When LuFeO3 in P63/mmc is calculated with r2SCAN+rVV10, the formation energy per atom is -2.81 eV atom⁻¹.